When the 99Ru Mössbauer spectrum of Ba2Ru2Ge2C (C2/m) is calculated with r2SCAN, the chemical isomer shift of Ru relative to ruthenium metal is -0.15 mm/s, the Ru Mössbauer quadrupole coupling constant e²qQ is 0.30 mm/s, the main component Vzz of the EFG tensor at Ru is 3.87 ×10²¹ V/m² and the EFG asymmetry parameter η at the Ru site is 0.86.

When the 99Ru nuclear gamma resonance (NGR) spectrum of Ba3Cu2RuO9 (barium copper ruthenium oxide) (#12) is calculated with r2SCAN, the chemical isomer shift of Ru relative to ruthenium metal is 0.42 mm/s, the Ru Mössbauer quadrupole coupling constant e²qQ is 0.41 mm/s, the main component Vzz of the EFG tensor at Ru is 5.33 ×10²¹ V/m² and the EFG asymmetry parameter η at the Ru site is 0.54.

When the 99Ru nuclear gamma resonance (NGR) spectrum of Ba1 F22 Ru2 Xe5 (#69) is calculated with r2SCAN, the chemical isomer shift of Ru relative to ruthenium metal is 0.08 mm/s, the Ru Mössbauer quadrupole coupling constant e²qQ is 0.23 mm/s, the main component Vzz of the EFG tensor at Ru is 2.92 ×10²¹ V/m² and the EFG asymmetry parameter η at the Ru site is 0.02.

We ran r2SCAN on the 99Ru nuclear gamma resonance (NGR) spectrum of Y2RuGe2 (yttrium ruthenium germanide) (#12) and found that its chemical isomer shift of Ru relative to ruthenium metal is -0.41 mm/s, its Ru Mössbauer quadrupole coupling constant e²qQ is 0.41 mm/s, its main component Vzz of the EFG tensor at Ru is 5.27 ×10²¹ V/m² and its EFG asymmetry parameter η at the Ru site is 0.82.